Simulation summary

* MgRhPdZn (F-43m), Cd substituting for Mg, 1 in 8: rev-vdW-DF2 (remark: doubtful: it includes the strain energy of another functional's geometry) substitution energy E_sub 0.52 eV
* intermetallic Au₁₃Cu₂ (P-1), In_Au center (site 6 of 7), substituted fraction x = 1/26: SG4 (remark: doubtful: it includes the strain energy of another functional's geometry) substitution energy E_sub -0.59 eV